[LC-ωPBE-D3(BJ)/SMD//B3LYP-D4] aqueous cleavage of the Si-N bond of Si(OPO(OH)2)(OH)2-NHSiH3 (a cluster model of nitride in phosphoric acid) by HO2⁻ (keeping its O-O bond), 3 extra explicit H2O, [etchant] = 1 M, associative pathway (remark: this method missed its lab check; ωB97M-V's Si-N barriers are far below those from measured etch rates): Gibbs energy barrier at 25 °C (largest rise from the reactants or any minimum reached first) = 51.7 kJ/mol, log10 of the Eyring rate per bond in s⁻¹ (25 °C, 1 mol/L of etchant) = 3.7
[optB88-vdW//rev-vdW-DF2] elementary step SiH₂Cl₂* → SiH₂Cl* + Cl* on NiSi(111) (Ni/Si termination, CH₂CHCH₂ precoverage 1.7 nm⁻²), simulation cell of 1.16 nm² in the surface plane (remark: the same calculation in rev-vdW-DF2 missed its lab check on clean surfaces' barriers; the saddle is mainly another motion than the bond's breaking): activation barrier from the adsorbed reactant = 0.17 eV, reverse activation barrier from the separately adsorbed products = 1.55 eV
[PBE0-D3(BJ)/SMD//B3LYP-D4] aqueous cleavage of the Ge-Ge bond of Ge(OH)2-Ge on an edge of a ten-atom cage cut from germanium and capped with H, as on a (100) face (a cluster model of germanium) by HF2⁻, 3 extra explicit H2O, [etchant] = 1 M, associative pathway (remark: this method missed its lab check; ωB97M-V's barriers for Ge and SiGe are far above those from measured etch rates): Gibbs energy barrier at 25 °C (largest rise from the reactants or any minimum reached first) = 113.1 kJ/mol, log10 of the Eyring rate per bond in s⁻¹ (25 °C, 1 mol/L of etchant) = -7.0
[r²SCAN] a-In–Ga–Zn–O with cation ratio In:Ga:Zn = 3:2:1, O atom (bonded to 1 In, 1 Ga and 1 Zn; 3.51 Å from the defect) at an O vacancy (charge +2; the missing O was bonded to 1 In and 2 Ga; nearest metals Ga at 1.9 Å, Ga at 2.1 Å, In at 2.1 Å, In at 3.3 Å and Ga at 3.5 Å) (remark: not checked against measurements; a learned potential made the glass; includes a lasting rearrangement of the glass; without the cell's charged background, about 0.2 eV higher per unit of positive charge; with the core hole its sign may differ): initial-state O 1s binding-energy shift (relative to its element's mean in the defect-free film) = -0.38 eV, initial-state O 1s binding-energy shift (relative to the same atom without the defect) = 0.12 eV
[r2SCAN with semicore states] a-In–Ga–Zn–O with cation ratio In:Ga:Zn = 1:3:6, Zn atom (bonded to 5 O at 1.93 to 2.45 Å), quenched, defect-free, sample ID 8 (remark: such values missed their lab check; a learned potential made the glass): quadrupole coupling C_Q of ⁶⁷Zn = 23.3 MHz
[r²SCAN] cubic Rh in Fm3̄m, No. 225, stretched along [221], otherwise unconstrained (remark: not checked against measurements; in r2SCAN an instability sets in before the peak): engineering tensile strain at the peak stress = 10 %
[r²SCAN] a-In–Ga–Zn–O with cation ratio In:Ga:Zn = 1:1:2, O vacancy holding one H (charge 0; as H on metal; the missing O was bonded to 2 In and 2 Zn; nearest metals In at 2.0 Å, Zn at 2.1 Å, In at 2.2 Å, Zn at 2.2 Å and Zn at 3.5 Å) (remark: not checked against measurements; a learned potential made the glass; this form is never the stable one in HSE06): standard deviation of the whole ESR pattern from In, Ga and H hyperfine splittings = 595.4 mT, standard deviation of the whole ESR pattern from In, Ga and H hyperfine splittings (without the nucleus that adds most) = 27.9 mT, participation ratio of the spin (as a share of a cell of about 160 atoms) = 0.033
[RPBE ΔSCF on r2SCAN+rVV10 geometries] bare Cu(111), C atom (bonded to H and 2 C; one of 5 alike) of intact adsorbed aniline, coverage 1.14 per nm² (remark: not checked against measurements): core-level C 1s binding-energy shift (relative to C bonded to H and 2 C in gaseous aniline, a mean over 5 such atoms, after adding the adsorbate-free surface's work function) = -0.66 eV
[RPBE] Ni at the coincidence interface of Mo(110) with bcc Ta(110), one solute atom per 0.63 nm², matched at 9:8 surface cells, rotated by 19.5°, Ta strained by 1.1% and 1.1% (remark: the same calculation in r2SCAN missed its lab check; an idealized interface, with no sites tried inside the Ta; an atom of the conductor has entered the other material): Rice-Wang change in the work of separation per solute atom (negative if embrittling) (solute on the Mo fracture surface) = -0.45 eV
[r2SCAN+rVV10] amorphous InGaZnO4 with 6.9 OH per nm², band of the W-O stretch of OH bonded to Ga and W (one mode per cell) at the reacting site after the step O-WF5* + H2O → O-WF4(OH)* + HF (earlier: WF6 binds at O-H and loses F as HF), 1.2 nm² cell (remark: not checked against measurements; one small patch, and a learned potential made the glass; the product may have lower forms): infrared intensity (per cell, field normal to the surface) = 9.5 km/mol
[r2SCAN on HSE06 geometries] monoclinic HfO2 in P21/c, W on Hf's site next to a vacancy of O, charge -1, spin 3/2, on the O site with 3 Hf at a mean 2.08 Å, about C1 symmetry, nucleus: O with 2 Hf at 2.03 to 2.13 Å and 1 W at 2.07 Å, 2.07 Å from the atom with the most spin (remark: in a test radical the isotropic part was over 25% off the all-electron value): isotropic ¹⁷O hyperfine coupling a = -3.54 MHz, axial ¹⁷O hyperfine coupling b (A∥ = a + 2b) = 2.00 MHz
[LAK on r2SCAN geometries] amorphous ternary oxide containing gallium and zinc in a mole ratio of 1 to 5, Zn atom (neighbours O at 1.95, 1.96 and 1.98 Å; nearest metal Zn at 2.70 Å; 2.43 Å from the defect) at an O vacancy holding one H (charge 0; as H on metal; the missing O was bonded to 4 Zn; nearest metals Zn at 1.8 Å, Zn at 1.9 Å, Zn at 2.1 Å, Zn at 2.4 Å and Zn at 3.6 Å) (remark: a learned potential made the glass; this form is never the stable one in HSE06): net s spin on the atom (in its PAW sphere) = 0.027 electrons, net p spin on the atom (in its PAW sphere) = 0.036 electrons, net d spin on the atom (in its PAW sphere) = 0.017 electrons